Simulation summary

formula	space group	case	theory	remark	result
sphalerite (zinc(II) sulfide)	-	V_S-H_i pair, charge -1, atom: Zn with 3 S at 2.43 to 2.69 Å and 1 Zn at 2.44 Å, 1.9 Å from the defect	r2SCAN ΔSCF	such values missed their lab check, which had only other elements	Zn 2p core-level binding energy shift from the defect-free crystal -0.99 eV; Zn 2p initial-state CLS vs. defect-free bulk -0.85 eV; ΔE_B(Zn 2p) due to final-state effects (vs. the pristine host) -0.14 eV
substitutional Ru at the Al site of the Σ5 (210)[001] symmetric tilt grain boundary in CsCl-type NiAl	-	substituting for Al 1.9 Å from the boundary plane, one solute atom per 0.73 nm²	r2SCAN	not checked against measurements	solute binding energy relative to a substitutional site in bulk NiAl, negative if bound -0.90 eV
reaction Co(acac)2* → Co(acac)* + acac* on Al/Co-terminated CoAl(110)	-	acac: acetylacetonate	optB88-vdW//rev-vdW-DF2	the same calculation in rev-vdW-DF2 missed its lab check; the program warned about an electronic state	energy barrier for the surface reaction from the adsorbed initial state 1.32 eV
alpha-aluminium oxide	No. 167	Zr_Al-H_i pair, charge +1, spin 1/2, about C1 symmetry, nucleus: O with 4 Al at 1.88 to 2.00 Å and 1 H at 2.12 Å, 2.12 Å from the atom with the most spin	HSE06	this charge is never the stable one	principal component of A(¹⁷O) with the smallest absolute value -11.9 MHz; ¹⁷O A-tensor eigenvalue of intermediate magnitude -12.0 MHz; largest-magnitude principal value of the ¹⁷O hyperfine tensor -30.5 MHz; core-polarization contribution to the ¹⁷O isotropic hyperfine coupling constant 4.56 MHz
reaction Ir(C2H4)2(Cp)* + O* → Ir(cyclo[CCHCHCHCH])(C2H4)2* + OH* on Ir(211)	-	-	harmonic transition-state theory on optB88-vdW//rev-vdW-DF2	the same calculation in rev-vdW-DF2 missed its lab check on barriers; an adsorbate's ring lies on the surface, and has nearly left its metal; the barrier may be too low, as DFT didn't follow the whole path; the barrier may be far too high, as the path may not begin at the reactant's lowest pose	log10 of the forward rate constant in s⁻¹ at 200 °C, per site at unit coverages -7.6; log10 of the forward rate constant in s⁻¹ at 300 °C, per site at unit coverages -4.0; log10 of the forward rate constant in s⁻¹ at 400 °C, per site at unit coverages -1.5; log10 k_b (s⁻¹ per site, unit coverages) at 300 °C -7.4
the gas-phase protolysis RuCl4 + CH3CH(CH3)OH → Ru(CH3CH(CH3)O)Cl3 + HCl	-	-	transition-state theory with Eckart tunneling on ωB97M-V//ωB97X-D3(BJ)	this method missed its lab check on rates; a ground state's spin is unsure	log₁₀ reaction probability per collision (100 °C, high-pressure limit) -6.2; log₁₀ reaction probability per collision (200 °C, high-pressure limit) -6.1; log₁₀ reaction probability per collision (300 °C, high-pressure limit) -6.0; log₁₀ reaction probability per collision (400 °C, high-pressure limit) -5.9
C	Fd-3m	C vacancy at the Lomer edge dislocation, Burgers vector 1/2⟨110⟩, line along ⟨110⟩, glide plane (001), core structure: 5/7 ring, one defect per 10.1 Å of line	HSE06 on r2SCAN geometries	not checked against measurements; the crystal between the cell's cores is strongly sheared	(-2/-3) transition level above the bulk valence band maximum for the defect at the dislocation core 4.41 eV; (+2/+1) transition level above the bulk valence band maximum for the defect in bulk material 0.24 eV; (+1/0) transition level above the bulk valence band maximum for the defect in bulk material 0.75 eV; (0/-1) transition level above the bulk valence band maximum for the defect in bulk material 2.27 eV; (-1/-2) transition level above the bulk valence band maximum for the defect in bulk material 4.81 eV
regular Si–O bond near the a-SiO2/β-Ga2O3(-201) interface	-	1.7 Å into the amorphous SiO2 from interface 1, total charge 0, reaction: Si-O + H2O → Si-OH + H-O	HSE06 + transition-state theory with a kT/h prefactor	one path at one site in one model; the bonds that change differ from those named; not checked against measurements	decadic logarithm of the ZPVE-corrected rate constant of the reverse reaction in s⁻¹ at 125 °C -2.0; decadic logarithm of the ZPVE-corrected rate constant of the reverse reaction in s⁻¹ at 400 °C 4.3
reaction of H3PO4 with GaF2(H2O)–OGa(OH)2(H2O) (model compound for Ga2O3) that cleaves the Ga–O linkage in aqueous solution	-	3 further explicit waters, etchant at 1 mol/L, a path on which the metal first binds the new group	PBE0-D3(BJ)/SMD//B3LYP-D4	this method missed its lab check; includes the metal's uptake of water; the metal may hold too few waters; forms with a further bridge, which can be much lower, were left out	reactant-complex free energy at 25 °C, referenced to the free reactants -32.5 kJ mol⁻¹; relative Gibbs energy of TS1 (Ga-O formation, 25 °C, separated reactants taken as zero) -10.8 kJ mol⁻¹; G(intermediate) − G(separated reactants) at 25 °C (bond intact, new non-aqua ligand on the metal) -47.6 kJ mol⁻¹; ΔG of TS2 vs. separated reactants (Ga–O cleavage, 25 °C) -15.2 kJ mol⁻¹; G_rel of the product complex (25 °C, reference: infinitely separated reactants) -43.6 kJ mol⁻¹
amorphous In-Zn oxide (In:Zn = 5:1)	-	12 O atoms (those within 4 Å of the defect) at an O vacancy (charge +2; the missing O was bonded to 2 In and 1 Zn; nearest metals Zn at 2.1 Å, In at 2.5 Å, In at 2.5 Å, Zn at 2.6 Å and In at 3.4 Å)	r2SCAN	not checked against measurements; a learned potential made the glass; without the cell's charged background, about 0.2 eV higher per unit of positive charge	initial-state ⟨E_B(defect) − E_B(no defect)⟩ for the O 1s level of the same atoms 0.09 eV
reaction Ni(iPr-amd)2(g) + 5/2 [AlH(CH3)2]2(g) → NiAl3(s) + 2 Al(iPr-amd)(CH3)2(g) + CH3(g) + 5 CH4(g)	-	iPr-amd: N,N'-diisopropylacetamidinate	ωB97M(2) with measured sublimation enthalpies and rev-vdW-DF2's formation energy of the solid	the same calculation in ωB97M-V missed its lab check	ΔH(298 K) of reaction -5.40 eV
N2H4* → NH2NH* + H* on Rh(111) precovered with 9.9 CO/nm²	-	1.01 nm² cell	RPBE//rev-vdW-DF2	any barrier to entering the layer is left out	apparent activation barrier, referenced to the gas-phase reactant 1.07 eV